Fe2Rh3In (P-3m1) by PET-OMat-S (machine-learned potential) -> GH 62.18 GPa, polycrystalline Young's modulus (Hill) 165.9 GPa, elastic constant C11 275.3 GPa, elastic constant C12 130.8 GPa, elastic constant C13 107.5 GPa, elastic constant C33 258.9 GPa
Cd3Hg3S5Te (P3m1) by Stillinger-Weber (force field) -> GH 27.63 GPa, polycrystalline Young's modulus (Hill) 72.12 GPa, elastic constant C11 101.0 GPa, elastic constant C12 44.64 GPa, elastic constant C13 39.99 GPa, elastic constant C33 104.3 GPa
As2Se3 (C2/m) by PBE+D4 -> GH 25.07 GPa, polycrystalline Young's modulus (Hill) 60.23 GPa, ν_VRH 0.201; vs measured: As2Se3 (amorphous): shear modulus = 8 GPa; As2Se3 (amorphous, glass): Young's modulus = 18.3 GPa, Poisson's ratio = 0.288
NiFeRu2 (C2/m) by MACE-MPA-0 (machine-learned potential) -> GH 110.2 GPa, polycrystalline Young's modulus (Hill) 282.4 GPa, ν_VRH 0.281, longitudinal wave speed cL in a polycrystal 5.941 km s⁻¹, polycrystalline shear wave velocity 3.277 km s⁻¹, θD from the mean sound velocity 464.7 K